First-principles data

compound  space group  theory  result
intermetallic RhPt2Sn2  P-3m1  SevenNet-l3i5 (machine-learned potential)  lowest zone-center optical phonon frequency (negative if imaginary) 45.56 cm-1
ordered Ba1.5Sr0.5MgS3  Cm  r²SCAN  static dielectric constant 12.8
WMoTaC3  P-6  HISS  lowest zone-center optical phonon frequency (negative if imaginary) 159.1 cm-1
yttrium zirconium nitride (Y2ZrN3)  P-3m1  HSE06  DOS near E_F (about ±0.2 eV) 0.162 states/eV per atom; G_H 150.9 GPa; E_VRH 363.4 GPa; elastic stiffness constant C11 401.2 GPa; elastic stiffness constant C12 104.3 GPa; elastic stiffness constant C13 104.7 GPa